Simulation summary

We ran DFT-LDA on Ag$_{2}$BaF$_{8}$Ir (space group P2/m, no. 10) and found that its calculated band-gap energy is 0.00 eV. We ran DFT (r2SCAN) on MnSb$_{2}$Sr (space group P4/nmm, no. 129) (biaxial ε$_{∥}$ = -0.75%, (001) plane) and found that its cell volume per atom is 28.1 Å³ per atom. We ran r2SCAN0 on BrCdCl$_{2}$Rb (space group P4/mmm, no. 123) (under uniaxial strain of +1% in the [001] direction) and found that its calculated min. direct gap is 4.447 eV, its energy relative to the unstrained structure is 0.346 meV per atom and its applied uniaxial stress (σ > 0 for tension) is 0.491 GPa. When AgNi$_{7}$ (space group Fm$\bar{3}$m, no. 225) is calculated with PET-OMat-S (machine-learned potential), the G$_{Hill}$ is 80.24 GPa, the VRH Young's modulus is 210.2 GPa, the C$_{11}$ is 247.7 GPa, the C$_{12}$ is 152.3 GPa, the C$_{44}$ is 113.7 GPa and the Poisson's ratio ν$_{H}$ in the Hill approximation is 0.310. We ran DFT-LDA on Cd$_{4}$Pb$_{2}$SSe$_{5}$ (space group P3m1, no. 156) (remark: doubtful: it includes the strain energy of another functional's geometry) and found that its formation energy per atom is -0.40 eV per atom. When AuBiPbSe$_{3}$ (space group P2$_{1}$/m, no. 11) is calculated with DFT (PBEsol) (remark: doubtful), the cell length a is 8.360 Å, the cell length b is 4.221 Å and the unit cell dimension c is 9.301 Å. When Ag4CaBi2 (space group C2/m) is calculated with DFT (r2SCAN), the DOS within ~0.2 eV of E$_{F}$ is 0.153 states/eV per atom. We ran r2SCAN+D3(BJ)-ATM on C2H6Cd (space group P21/c) (at 2 GPa) (remark: doubtful) and found that its conduction-band effective mass is 0.70 m_e. We ran DFT-LDA on C$_{2}$Sn$_{2}$TiZr$_{3}$ (space group P3m1, no. 156) (remark: doubtful: it includes the strain energy of another functional's geometry) and found that its formation energy per atom is -0.83 eV per atom. When Ta4MoIr3 (space group I4/mmm) is calculated with PET-OMat-S (machine-learned potential), the formation energy per atom is -0.37 eV per atom. When Mo$_{4}$W$_{3}$ (space group Fmm2, no. 42) (under uniaxial strain of -1.6% in the [001] direction) is calculated with DFT (r2SCAN), the cell length a is 3.175 Å, the cell length b is 4.503 Å, the unit cell dimension c is 30.79 Å, the crystallographic density D$_{x}$ is 14.11 g cm⁻³, the nearest-neighbor distance averaged over all atoms is 2.710 Å and the shortest W nearest-neighbour distance is 2.712 Å. We ran hybrid DFT (HSE06) on AuCuPd$_{4}$Sn$_{2}$ (space group Pmmm, no. 47) and found that its formation energy per atom is -0.48 eV per atom.